Pt7MgCa2P3 in I-4m2, No. 119, neutral Mg_i center, supercell of 26 atoms / LDA / density of states within about 0.4 eV of the Fermi energy: 0.316 states/eV per atom
AgTeF6 in Fm-3m, No. 225 / HSE06 / density of states within about 0.4 eV of the Fermi energy: 0.159 states/eV per atom
WVTiSi6 in P2, No. 3 / HSE06 / density of states within about 0.4 eV of the Fermi energy: 0.266 states/eV per atom
V2NbS6 in P-31m, No. 162 / rVV10 / density of states within about 0.4 eV of the Fermi energy: 0.658 states/eV per atom / spin polarization ratio near the Fermi energy: 26.39 % / largest normal-mode wavenumber at the simulation cell's Brillouin-zone center: 378.0 cm⁻¹ / maximum atom-resolved spin moment: 0.786 μ_B
Ti4C3Bi in P63/mmc, No. 194, N_C center (site 1 of 2), x_N = 16.7% / OFR2 / density of states within about 0.4 eV of the Fermi energy: 0.521 states/eV per atom
Sn5AgSr2 in I4mm, No. 107, Ge_Sn center (8-fold site), on 1 of 20 sublattice sites / rev-vdW-DF2 / density of states within about 0.4 eV of the Fermi energy: 0.405 states/eV per atom
SnInMg2Sr in I4mm, No. 107 / r2SCAN+SOC / density of states within about 0.4 eV of the Fermi energy: 0.250 states/eV per atom
Al9Pd2Sr3 in Immm, No. 71 / OFR2 / density of states within about 0.4 eV of the Fermi energy: 0.396 states/eV per atom
AlHfC2 in P4/mmm, No. 123, neutral V_C center (next to 4 Al and 2 Hf), supercell of 32 atoms / PBEsol / density of states within about 0.4 eV of the Fermi energy: 0.355 states/eV per atom
TaMo2VS8 in Pmm2, No. 25, Nb_Mo center (site 2 of 2), on 1 of 4 sublattice sites / rVV10 / density of states within about 0.4 eV of the Fermi energy: 0.588 states/eV per atom
NaCl-type indium monophosphide, Hf_In center, x_Hf = 25% / LDA / density of states within about 0.4 eV of the Fermi energy: 0.300 states/eV per atom
Sc4Co3Ga in P4/mmm, neutral Co-on-Ga antisite, 32-atom cell / BEEF-vdW / density of states within about 0.4 eV of the Fermi energy: 0.538 states/eV per atom / spin polarization ratio near the Fermi energy: 13.81 % / total spin magnetic moment of the cell: 3.712 μ_B / maximum atom-resolved spin moment: 0.921 μ_B